formula; space group; case; theory; remark; result
dissociation of adsorbed CH3NCH2 into adsorbed CH3NCH and H on Si/Ti-terminated C54 TiSi2(131) (a < b < c setting); -; -; r²SCAN+rVV10//rev-vdW-DF2; the same calculation in rev-vdW-DF2 missed its lab check; "E_TS − E_IS, with the adsorbed reactant as initial state 0.67 eV; E_TS relative to the gas-phase reactant -1.72 eV"
extra lanthanum atom in phosphosilicate glass with a 1:8 P-to-Si ratio; -; net charge 0, mean of per-cell minimum-energy sites; DD-PBE0 on r²SCAN geometries; "not checked against measurements; the glass is a bond-switching model"; solution energy relative to a free La atom -5.45 eV
few-layer MoS2 (5 layers, AbA BaB AcA BaB AbA stacking order); -; anion positions in capital letters, lowest atomic plane first; rev-vdW-DF2 with spin-orbit coupling; not checked against measurements; theoretical energy gap 0.9 eV
a-InGaZnO (In:Ga:Zn = 3:1:2); -; "In atom (bonded to 6 O; 3.67 Å from the defect) at an O vacancy holding one H (charge -1; as H on metal; the missing O was bonded to 2 In, 1 Ga and 1 Zn; nearest metals Ga at 1.9 Å, Zn at 1.9 Å, In at 2.1 Å, In at 2.3 Å and In at 3.7 Å)"; HSE06 on r²SCAN geometries; "such values missed their lab check, which had only other elements; a learned potential made the glass; metals trap two of the electrons, and in HSE06 such forms are almost never as stable as charge +1"; ¹¹⁵In quadrupolar coupling constant C_Q 133 MHz
rutile TiO2; P42/mnm; interstitial Ru; HSE06 hybrid DFT; "a lower state may be missing; a further charge may be stable; this method missed its lab check"; "max. stable charge state q 6 e; lowest stable charge state 0.00 e"
pristine AlN (10-10) facet; -; "C atom (bonded to 3 H and N; C-N 1.45 Å; one of 2 alike) of intact adsorbed SiH(NMe2)3, at a coverage of 1.08/nm²"; PBEsol ΔSCF on r²SCAN+rVV10 geometries; "not checked against measurements; at best metastable, as a reacted form is lower"; ΔE_B(C 1s) relative to gas-phase 3DMAS (C bound to 3 H and N) 1.19 eV
rhombohedral BaTiO3; R3m; F on O's site; DD-RSH-CAM; "a further charge may be stable; this method missed its lab check"; "max. stable charge state q 1 e; lowest stable charge state 0.00 e"
alpha-quartz SiO2; P3221; vacancy of Si next to interstitial Li, charge -2, spin 1/2, about C1 symmetry, nucleus: Si with 4 O at 1.59 to 1.65 Å, 3.59 Å from the atom with the most spin; DD-PBE0 on HSE06 geometries; "HSE06, which gave the structure, may spread the hole too far; the isotropic part lacks core polarization"; "Fermi-contact hyperfine coupling a for silicon-29 -0.35 MHz; axial spin-dipolar term b of the ²⁹Si A-tensor (A∥ = a_iso + 2b) -3.05 MHz"
wurtzite AlN with Ca on 16.7% of the cation sites and Zr on 16.7% of the cation sites; -; (0001) film at +1% biaxial strain, one quasi-random Al32Ca8Zr8N48 cell; r2SCAN meta-GGA; the same calculation in r2SCAN+rVV10 missed its lab check; k_t^2 12.2 %
Co_i in amorphous Al2O3; -; charge state q = +2, arithmetic mean over cells; PBEsol on r²SCAN geometries; "not checked against measurements; a learned potential made the glass; an electronic state is unsure"; ΔE‡ for 10 Å migration from the lowest-energy site 2.48 eV
indium monoarsenide; P6_3mc; intrinsic I_1 fault on the (0001) plane; r2SCAN meta-GGA; not checked against measurements; "planar fault energy -15.2 mJ/m²; unrelaxed fault energy -14.8 mJ/m²"
a shorted capacitor of tetragonal (P4mm) PbTiO3 (001) between Pt(001) electrodes; -; 17 cation planes thick, ending in PbO, fcc Pt strained to fit the film, single domain, with Ba in place of all the outermost cations at its top interface, at the bottom electrode; r²SCAN+rVV10; "this method missed its lab check; carriers spilled into the film in r2SCAN+rVV10, so barriers and fields reflect a pinned band edge, not the interface; an interface reacted; includes any change in the interface's bonding"; "n-type Schottky barrier for P away from the electrode relative to P toward it 0.24 eV; change in electron barrier height on polarisation reversal (away from the electrode minus towards it, rescaled to a thick film) 0.28 eV; effective charge-screening length l_eff 0.014 angstrom"